First-principles data

compound & symmetry & case & lab value & method & E_vac − E_VBM [eV] \\
\hline
(110)-oriented rock-salt magnesium monoxide surface & - & slab thickness = 9.0 Å & MgO (Fm-3m): ionisation energy 6.7 eV (MIES) & PBE0@PBE & 6.39 \\
(100)-oriented tetragonal strontium hafnium oxide surface & I4/mcm, no. 140 & slab thickness = 8.7 Å & - & GGA-PBEsol & 5.69 \\